Calculated properties

ωB97M-V//ωB97X-D3(BJ) run on gaseous SiPh(OMe)2, name: dimethoxo(phenyl)silicon finished: proportion of Si 3p character in the vertically ionised molecular orbital = 42 %, proportion of Si 3s character in the vertically ionised molecular orbital = 19 %, proportion of O 2p character in the vertically ionised molecular orbital = 17 %, proportion of C 2p character in the vertically ionised molecular orbital = 13 %, hole-orbital weight outside the occupied free-atom shells (vertical ionization) = 5 %, root-mean-square orbital radius r_rms of the electron removed by vertical ionization = 1.9 Å
ωB97M-V//ωB97X-D3(BJ) run on gaseous Si(nPr)Cl, name: chloro(propyl)silicon finished: proportion of Si 3p character in the vertically ionised molecular orbital = 38 %, proportion of Si 3s character in the vertically ionised molecular orbital = 22 %, proportion of C 2p character in the vertically ionised molecular orbital = 20 %, proportion of Cl 3p character in the vertically ionised molecular orbital = 12 %, root-mean-square orbital radius r_rms of the electron removed by vertical ionization = 1.9 Å
ωB97M-V//ωB97X-D3(BJ) run on gaseous SiH2(NMe2), name: (dimethylamido)dihydridosilicon finished: proportion of Si 3p character in the vertically ionised molecular orbital = 52 %, proportion of N 2p character in the vertically ionised molecular orbital = 22 %, proportion of H 1s character in the vertically ionised molecular orbital = 12 %, proportion of Si 3s character in the vertically ionised molecular orbital = 11 %, root-mean-square orbital radius r_rms of the electron removed by vertical ionization = 1.8 Å
ωB97M-V//ωB97X-D3(BJ) run on gaseous Mg(SiH3)Cl, name: chloro(silyl)magnesium finished: proportion of Si 3p character in the vertically ionised molecular orbital = 59 %, proportion of Mg 3s character in the vertically ionised molecular orbital = 11 %, proportion of Cl 3p character in the vertically ionised molecular orbital = 10 %, proportion of H 1s character in the vertically ionised molecular orbital = 8 %, proportion of Si 3s character in the vertically ionised molecular orbital = 4 %, hole-orbital weight outside the occupied free-atom shells (vertical ionization) = 7 %
ωB97M-V//ωB97X-D3(BJ) run on gaseous SiCl2(SH), name: dichloro(sulfanyl)silicon finished: proportion of Si 3p character in the vertically ionised molecular orbital = 31 %, proportion of Si 3s character in the vertically ionised molecular orbital = 23 %, proportion of Cl 3p character in the vertically ionised molecular orbital = 22 %, proportion of S 3p character in the vertically ionised molecular orbital = 19 %, hole-orbital weight outside the occupied free-atom shells (vertical ionization) = 5 %, root-mean-square orbital radius r_rms of the electron removed by vertical ionization = 1.9 Å
ωB97M-V//ωB97X-D3(BJ) run on gaseous SiH2(PH3), name: dihydrido(phosphine)silicon finished: proportion of Si 3p character in the vertically ionised molecular orbital = 59 %, proportion of Si 3s character in the vertically ionised molecular orbital = 24 %, proportion of H 1s character in the vertically ionised molecular orbital = 12 %, root-mean-square orbital radius r_rms of the electron removed by vertical ionization = 1.7 Å
ωB97M-V//ωB97X-D3(BJ) run on gaseous SiHCl, name: chlorosilylene finished: proportion of Si 3p character in the vertically ionised molecular orbital = 39 %, proportion of Si 3s character in the vertically ionised molecular orbital = 24 %, proportion of Cl 3p character in the vertically ionised molecular orbital = 19 %, proportion of H 1s character in the vertically ionised molecular orbital = 15 %, root-mean-square orbital radius r_rms of the electron removed by vertical ionization = 1.7 Å
ωB97M-V//ωB97X-D3(BJ) run on gaseous Sn(SiH3)4, name: tetrakis(silyl)tin finished: proportion of Si 3p character in the vertically ionised molecular orbital = 45 %, proportion of Sn 5p character in the vertically ionised molecular orbital = 34 %, proportion of H 1s character in the vertically ionised molecular orbital = 14 %, root-mean-square orbital radius r_rms of the electron removed by vertical ionization = 2.4 Å